First-principles data

r2SCAN meta-GGA gives Ca3AlAs3 (Pnma) a highest phonon frequency of 352 cm-1, a mean phonon frequency of 174 cm-1, a Debye temperature of the mean phonon frequency of 333 K, a widest phonon gap of 33 cm-1, a zero point energy of 32.3 meV/atom and an isochoric specific heat at 298 K of 0.439 J/(g K). r2SCAN+U gives CdZnCo2F8 (Cmmm) a highest phonon frequency of 520 cm-1, a highest longitudinal phonon frequency at gamma of 514 cm-1, a mean phonon frequency of 251 cm-1, a Debye temperature of the mean phonon frequency of 481 K, a widest phonon gap of 0 cm-1 and a zero point energy of 46.6 meV/atom. r2SCAN+U predicts that MgMo2O4 (Fd-3m) has a highest phonon frequency of 657 cm-1, a highest longitudinal phonon frequency at gamma of 657 cm-1, a mean phonon frequency of 370 cm-1, a Debye temperature of the mean phonon frequency of 710 K, a widest phonon gap of 33 cm-1 and a zero point energy of 68.8 meV/atom. r2SCAN meta-GGA predicts that Zn2(TeO3)F2 (Pnma) has a highest phonon frequency of 809 cm-1, a mean phonon frequency of 296 cm-1, a Debye temperature of the mean phonon frequency of 568 K, a widest phonon gap of 114 cm-1, a zero point energy of 55.1 meV/atom and an isochoric specific heat at 298 K of 0.477 J/(g K). r2SCAN meta-GGA gives BaTiTeO6 (P-31c) a highest phonon frequency of 723 cm-1, a highest longitudinal phonon frequency at gamma of 723 cm-1, a mean phonon frequency of 371 cm-1, a Debye temperature of the mean phonon frequency of 711 K, a widest phonon gap of 37 cm-1 and a zero point energy of 68.9 meV/atom. r2SCAN+rVV10 predicts that orthorhombic europium(II) iodide (Pbca) has a highest phonon frequency of 133 cm-1, a highest longitudinal phonon frequency at gamma of 133 cm-1, a mean phonon frequency of 73 cm-1, a Debye temperature of the mean phonon frequency of 140 K, a widest phonon gap of 0 cm-1 and a zero point energy of 13.6 meV/atom. r2SCAN+U predicts that Fe3Al2Si3O12 (Cc) has a highest phonon frequency of 1040 cm-1, a mean phonon frequency of 465 cm-1, a Debye temperature of the mean phonon frequency of 892 K, a widest phonon gap of 167 cm-1, a zero point energy of 86.5 meV/atom and an isochoric specific heat at 298 K of 0.669 J/(g K). r2SCAN+rVV10 gives HgAsP (C2) a highest phonon frequency of 383 cm-1. r2SCAN meta-GGA predicts that Bi3Ru3O11 (Pn-3) (remark: may be too low, without LO-TO splitting) has a highest phonon frequency of 698 cm-1. r2SCAN meta-GGA gives Ba2ScF8 (C2/m) (remark: has imaginary modes; may be too low, without LO-TO splitting) a highest phonon frequency of 565 cm-1. r2SCAN meta-GGA gives MgZnSi2As4 (I-4) a highest phonon frequency of 420 cm-1, a highest longitudinal phonon frequency at gamma of 408 cm-1, a mean phonon frequency of 222 cm-1, a Debye temperature of the mean phonon frequency of 425 K, a widest phonon gap of 61 cm-1 and a zero point energy of 41.2 meV/atom. r2SCAN meta-GGA predicts that Sc3Ni4Si4 (Immm) has a highest phonon frequency of 417 cm-1, a mean phonon frequency of 248 cm-1, a Debye temperature of the mean phonon frequency of 475 K, a widest phonon gap of 0 cm-1, a zero point energy of 46.1 meV/atom and an isochoric specific heat at 298 K of 0.500 J/(g K).